At the GGA-PBEsol level, PtNi3GeSi3 in Pm shows a formation energy of -0.56 eV/atom.
At the PW91 level, Hf8Al2C3N3 in P-3m1 (remark: doubtful: it includes the strain energy of another functional's geometry) shows a formation energy of -1.19 eV/atom.
At the GGA-PBEsol level, Au2AgIn in Pmm2 shows a formation energy of -0.13 eV/atom.
At the LAK level, Hf2Ge3O10 in C2/m (remark: doubtful: it includes the strain energy of another functional's geometry) shows a formation energy of -2.30 eV/atom.
At the GGA-PBE level, LiPdIn2 in Fm-3m shows a formation energy of -0.45 eV/atom.
According to LDA, HfNbV2O8 in C2/m (spins ferromagnetic) has a formation energy of -3.12 eV/atom.
At the GGA-PBEsol level, NaCl-type zirconium monosulfide shows a formation energy of -1.56 eV/atom.
At the optB88-vdW level, Ca3LaPb8 in P-4m2 shows a formation energy of -0.24 eV/atom.